Simulation summary

Calculations on the FePd7(114) surface (I4/mmm, tetragonal) with DFT-r2SCAN yield an adsorption energy of H by r2SCAN of -0.62 eV, an adsorption energy of O by r2SCAN of 0.63 eV and an adsorption energy of H less that of O by r2SCAN of -1.25 eV.
With DFT-r2SCAN, we obtain for the Zr24O7N20(0001) surface (P-31m, trigonal) (slab: large) an adsorption energy of H by r2SCAN of 0.71 eV.
Calculations on the YPt2GaSi(112) surface (P4/nmm, tetragonal) with DFT-r2SCAN yield an adsorption energy of H by r2SCAN of -0.34 eV, an adsorption energy of CO by r2SCAN of -1.28 eV and an adsorption energy of H less that of CO by r2SCAN of 0.94 eV.
With DFT-r2SCAN, we obtain for Ni4TlPb4Bi8 (Pm, monoclinic) an adsorption energy of H by r2SCAN of 0.49 eV.
Calculations on the Zr2Se(100) surface (Pnnm, orthorhombic) with DFT-r2SCAN yield an adsorption energy of H by r2SCAN of -1.43 eV.
With DFT-r2SCAN, we obtain for the (112) surface of Pd4AgHg3 (P4/mmm) (slab: large) an adsorption energy of H by r2SCAN of -0.39 eV, an adsorption energy of S by r2SCAN of -0.64 eV and an adsorption energy of H less that of S by r2SCAN of 0.25 eV.
Calculations on the Ta5WCrC5(001) surface (P4/nmm, tetragonal) with DFT-r2SCAN yield an adsorption energy of H by r2SCAN of -0.13 eV, an adsorption energy of S by r2SCAN of -0.81 eV and an adsorption energy of H less that of S by r2SCAN of 0.68 eV.
With DFT-r2SCAN, we obtain for the cubic ZrN(100) surface (slab: large) an adsorption energy of H by r2SCAN of -0.28 eV.
With DFT-r2SCAN, we obtain for the Ni3Ir2Zn4GeSb(010) surface (Cmmm, orthorhombic) (slab: large) an adsorption energy of H by r2SCAN of -0.36 eV, an adsorption energy of CO by r2SCAN of -0.04 eV and an adsorption energy of H less that of CO by r2SCAN of -0.32 eV.
Calculations on the (10-1) surface of Na4RuIr3Ge4 (Pm) with DFT-r2SCAN yield an adsorption energy of H by r2SCAN of -0.96 eV, an adsorption energy of CO by r2SCAN of -2.55 eV and an adsorption energy of H less that of CO by r2SCAN of 1.58 eV.
With DFT-r2SCAN, we obtain for Ti4TaC5 (I4/m, tetragonal) (slab: large) an adsorption energy of H by r2SCAN of -0.26 eV, an adsorption energy of Cl by r2SCAN of -0.78 eV and an adsorption energy of H less that of Cl by r2SCAN of 0.53 eV.
With DFT-r2SCAN, we obtain for the Fe3Te4(110) surface (C2/c, monoclinic) (slab: large) an adsorption energy of H by r2SCAN of 0.57 eV.
With DFT-r2SCAN, we obtain for the Ag2In8As7Te3(010) surface (C2, monoclinic) (slab: large) an adsorption energy of H by r2SCAN of -0.62 eV, an adsorption energy of Cl by r2SCAN of -0.56 eV and an adsorption energy of H less that of Cl by r2SCAN of -0.06 eV.
Calculations on the (110) surface of ScNi3Cu2 (Cmmm) with DFT-r2SCAN yield an adsorption energy of H by r2SCAN of -0.75 eV, an adsorption energy of N by r2SCAN of -1.15 eV and an adsorption energy of H less that of N by r2SCAN of 0.40 eV.
With DFT-r2SCAN, we obtain for the rock-salt LaO(100) surface an adsorption energy of H by r2SCAN of -0.41 eV, an adsorption energy of NH2 by r2SCAN of -1.27 eV and an adsorption energy of H less that of NH2 by r2SCAN of 0.86 eV.
With DFT-r2SCAN, we obtain for the LaNi(010) surface (Cmcm, orthorhombic) an adsorption energy of H by r2SCAN of -0.73 eV.
Calculations on the CrAu4Al(110) surface (Pmmm, orthorhombic) (slab: large) with DFT-r2SCAN yield an adsorption energy of H by r2SCAN of -0.08 eV, an adsorption energy of CO by r2SCAN of -1.05 eV and an adsorption energy of H less that of CO by r2SCAN of 0.96 eV.
Calculations on the ScCoC(001) surface (P42/mmc, tetragonal) (slab: large) with DFT-r2SCAN yield an adsorption energy of H by r2SCAN of -1.27 eV.
With DFT-r2SCAN, we obtain for the Mn2Al3(001) surface (I4/mmm, tetragonal) (slab: large) an adsorption energy of H by r2SCAN of -0.32 eV, an adsorption energy of N by r2SCAN of -1.34 eV and an adsorption energy of H less that of N by r2SCAN of 1.02 eV.
With DFT-r2SCAN, we obtain for the D03 Fe3Co(110) surface (slab: large) an adsorption energy of H by r2SCAN of -0.77 eV, an adsorption energy of N by r2SCAN of -1.03 eV and an adsorption energy of H less that of N by r2SCAN of 0.26 eV.
Calculations on the (001) surface of Zn5Ga16Ge3As24 (P2) (slab: large) with DFT-r2SCAN yield an adsorption energy of H by r2SCAN of -0.68 eV, an adsorption energy of O by r2SCAN of 0.90 eV and an adsorption energy of H less that of O by r2SCAN of -1.58 eV.
Calculations on the Ta8N9(11-20) surface (P63/mcm, hexagonal) (slab: large) with DFT-r2SCAN yield an adsorption energy of H by r2SCAN of -1.31 eV, an adsorption energy of N by r2SCAN of -1.76 eV and an adsorption energy of H less that of N by r2SCAN of 0.45 eV.
Calculations on the NiIr2Pt6(031) surface (Immm, orthorhombic) (slab: large) with DFT-r2SCAN yield an adsorption energy of H by r2SCAN of -0.70 eV, an adsorption energy of O by r2SCAN of 0.45 eV and an adsorption energy of H less that of O by r2SCAN of -1.15 eV.
With DFT-r2SCAN, we obtain for the Sc2Zr2N3(31-1) surface (C2/m, monoclinic) an adsorption energy of H by r2SCAN of -0.98 eV.